DFT results

trigonal indium tin antimonide (InSnSb) (P3m1), (01-11) surface; RPBE; E_surf: 0.17 J m⁻²
Cd2Sn2SbAs3 (C2), interstitial Ni; the study of a defect (r²SCAN+rVV10, against HSE06's band edges); ΔEf of the defect at midgap under optimal growth conditions for its formation: 1.70 eV; midgap interstitial formation energy E_form relative to the elemental phase: 1.17 eV
rhombohedral scandium tungsten oxide (Sc6WO12) (R-3), substitutional molybdenum on the scandium site; the study of a defect in HSE06 (with r²SCAN's lattice and size correction); donor level below the CBM (HSE06): 1.07 eV; HSE06 defect acceptor level above the VBM: 4.03 eV; HSE06 ionization energy of the deepest defect level, measured from the nearer band edge: 2.30 eV
tetragonal iron aluminum silicide (FeAlSi) (I4mm); r2SCAN meta-GGA; current spin polarization P (majority minus minority): 0.00 %; smallest unscreened plasma frequency for any polarisation direction: 1.47 eV; largest principal value of the plasma frequency tensor: 3.74 eV; product of bulk resistivity and electron mean free path: 28.0 10⁻¹⁶ Ω m²; ρ0λ along the optimal transport axis: 20.7 10⁻¹⁶ Ω m²; resistivity scaling figure of merit ρ0 × λ (worst axis): 98.2 10⁻¹⁶ Ω m²
YNi4Pt (Cmmm); r2SCAN meta-GGA; elastic shear modulus: 80 GPa; Young's modulus (Y): 209 GPa
orthorhombic ordered In0.5Al0.5N (Pmc21); r2SCAN meta-GGA; calculated density: 5.52 g/cm3; E_hull (compound itself excluded from the hull): 39 meV per atom; cohesive energy of the solid: 4.72 eV per atom
FePd13 (C2/m); r2SCAN meta-GGA; calculated bandgap energy: 0.00 eV
triclinic hafnium molybdenum oxide (Hf7MoO16) (P1); r²SCAN0; calculated density: 9.81 g/cm3; E_hull (compound itself excluded from the hull): 9 meV per atom
cubic intermetallic LiMg3Rh2 (Fd-3m); r2SCAN meta-GGA; E_form: -0.32 eV per atom
orthorhombic silver zinc gallium oxide (AgZn2GaO4) (Pmn21); a fit to the RPA's screening (on r²SCAN's bands); inverse screening length: 1.37 Å⁻¹
Mg2HgCdS4 (I-42m); DFT (PBEsol); net spin moment: 0.00 μB per atom
monoclinic O3W (P21/c), substitutional vanadium on the tungsten site; r²SCAN, against HSE06's band edges; donor level below the CBM: 1.63 eV; acceptor level above the VBM: 1.27 eV; min(ET − EV, EC − ET) for the deepest defect level: 1.27 eV